First-principles data

amorphous InGaZnO₄ with a low mass density of 4.75 g cm⁻³, Ga atom (neighbours O at 1.81, 1.84 and 1.84 Å; H at 1.65 Å; nearest metal In at 2.97 Å; 1.65 Å from the defect) at an O vacancy holding one H (charge +1; as H on metal; the missing O was bonded to 1 Ga and 3 Zn; nearest metals Ga at 1.7 Å, Zn at 2.0 Å, Zn at 2.3 Å, Zn at 2.6 Å and Ga at 3.8 Å) / LAK on r2SCAN geometries (remark: such values missed their lab check; a learned potential made the glass) / ⁷¹Ga quadrupolar coupling constant C_Q: 15.6 MHz / η (EFG): 0.44